Computed values

With r2SCAN, for the best-conducting or the mean polarisation, we obtain for Ca11Bi2O11 (space group I4/mmm) a lowest plasmon energy ħω_p (highest-conductivity or averaged polarization) of 2.63 eV.
With r2SCAN+rVV10, we obtain for CaHBr (space group P4/nmm) an enthalpy of formation of -1.6 eV/atom.
Calculations on Pb3BiAuSeS4 (space group Cm, monoclinic) with rev-vdW-DF2 yield a density of 7.64 g/cm^3 and a signed distance to the hull of all other phases (positive above) of 46 meV per atom.
With r²SCAN, we obtain for LiAl4O5(OH)3 (space group R3m, rhombohedral) (remark: without LO-TO splitting) a top zone-centre optical mode of 2359 cm⁻¹.
Calculations on Y2WN4 (space group Pnma, orthorhombic) with r²SCAN yield a G of 68 GPa and a Young's modulus of 176 GPa.
With HSEsol, we obtain for Nd2Zr3O9 (space group P-1, triclinic) a V/N of 13 Å^3/atom.
Calculations on MgNbCoB6 (space group Pmma, orthorhombic) with GGA-PBEsol yield a density of 5.11 g/cm^3, a signed distance to the hull of all other phases (positive above) of 45 meV per atom and a total density of states (TDOS) at E_F of 0.30 per eV per atom.
With r²SCAN, we obtain for Cs2(NO3)Br (space group Imm2, orthorhombic) (element: N, hole: whole) a first peak position above the first inflection point of 0.4 eV.
With r2SCAN+D4, we obtain for brannerite-type CdV2O6 (space group C2/m) an incompressibility of 96 GPa.
With r²SCAN, we obtain for CuInSeS (space group Pmm2, orthorhombic) a G of 25 GPa and a Young's modulus of 67 GPa.
With r²SCAN, we obtain for Li2Zn3Ge3O4N4 (space group P-4, tetragonal) (temperature: 300) a maximum directional lattice thermal conductivity at room temperature from the Boltzmann transport equation with r2SCAN of 29.46 W m⁻¹ K⁻¹, an isotopically pure average lattice thermal conductivity at room temperature (r2SCAN, BTE) of 24.61 W m⁻¹ K⁻¹, a 4-phonon to total scattering rate ratio for heat-carrying modes (phonon BTE, r2SCAN, 300 K) of 3.7 %, a thermal-conductivity-weighted median phonon mean free path at room temperature from r2SCAN BTE calculations of 120.9 nm, a κ_L along a at room temperature (BTE, r2SCAN) of 29.46 W m⁻¹ K⁻¹ and a b-axis lattice thermal conductivity at room temperature from the Boltzmann transport equation with r2SCAN of 29.46 W m⁻¹ K⁻¹.
With r²SCAN, we obtain for HfZrRuTe (space group P4/nmm, tetragonal) a total magnetic moment per atom of 0.0 μB per atom.
With r²SCAN, we obtain for the (101) surface of CoO2 (space group Pnma) an E_surf of 1.6 J/m2.
With r²SCAN, we obtain for K2GaAlO4 (space group Pbca, orthorhombic) a density of 3.37 g/cm^3, a signed distance to the hull of all other phases (positive above) of 3 meV per atom and a cohesion energy of 4.86 eV/atom.
Calculations on Pb2NiWO6 (space group Pnma, orthorhombic) (temperature: 300) with r2SCAN+U yield a Γ_4ph/Γ_total of heat-carrying phonons at room temperature (r2SCAN+U, BTE) of 15.6 % and a r2SCAN+U BTE phonon MFP at 50% thermal conductivity accumulation at room temperature of 6.3 nm.
With r2SCAN+rVV10, we obtain for Tl3AsS3(221) surface (space group P213, cubic) an E_surf of 0.4 J/m2.
Calculations on Mg6VO7 (space group R-3, rhombohedral) with r2SCAN+U yield a density of 3.88 g/cm^3 and a signed distance to the hull of all other phases (positive above) of 9 meV per atom.
Calculations on AuAlSnTe4 (space group I-4, tetragonal) with r²SCAN yield a total magnetic moment per atom of 0.0 μB per atom.
Calculations on Ta4MoC4 (space group I4/m, tetragonal) with r²SCAN yield a G of 196 GPa and a Young's modulus of 480 GPa.
With r²SCAN, we obtain for Ga3AlN4 (space group Cm, monoclinic) a V/N of 11 Å^3/atom.
With r²SCAN, we obtain for TbPdAs2 (space group P4/nmm, tetragonal) an enthalpy of formation of -1.0 eV/atom.
With r²SCAN, we obtain for CaHf4TiCo4PtSb6 (space group P3m1, trigonal) a density of 9.56 g/cm^3 and a cohesion energy of 5.02 eV/atom.
Calculations on GaAlP2 (space group Pna21, orthorhombic) with the Wannier-Mott model (on r2SCAN's masses and permittivity) (remark: by the Wannier-Mott model) yield a calculated exciton binding energy E_b accounted for in the optical band gap of 0.03 eV.
With r²SCAN, we obtain for Zn2GeS2(100) surface (space group Imm2, orthorhombic) an E_surf of 0.7 J/m2.
With r²SCAN, we obtain for BaCa4Se5 (space group R-3m, rhombohedral) an incompressibility of 48 GPa.
In experiments on SrAl4 (I4/mmm), the density is 2.948 g/cm³ (X-ray density). Calculations on SrAl4 (space group I4/mmm, tetragonal) with r²SCAN yield a density of 2.92 g/cm^3, a signed distance to the hull of all other phases (positive above) of -68 meV per atom, a cohesion energy of 3.49 eV/atom and a total density of states (TDOS) at E_F of 0.25 per eV per atom.
With r²SCAN, we obtain for Mg7Ti9N16 (space group P2/m) a density of 4.42 g/cm^3, a signed distance to the hull of all other phases (positive above) of -1 meV per atom, a cohesion energy of 5.71 eV/atom and a total density of states (TDOS) at E_F of 0.15 per eV per atom.
Calculations on CsFeF6(41-50) surface (space group R-3, rhombohedral) with r2SCAN+U (remark: perhaps lowered by a distortion) yield an E_surf of 0.1 J/m2.
With r²SCAN, we obtain for AgGaGeSiP4 (space group I-4) a V/N of 20 Å^3/atom.
Calculations on Zr3Mo3SiC5 (space group R3m, rhombohedral) with r²SCAN yield a V/N of 12 Å^3/atom.
Calculations on InS (space group R-3m, rhombohedral) with r²SCAN yield an incompressibility of 52 GPa.
Calculations on Sr5Bi3O12 (space group P-1, triclinic) with r²SCAN yield a total magnetic moment per atom of 0.0 μB per atom.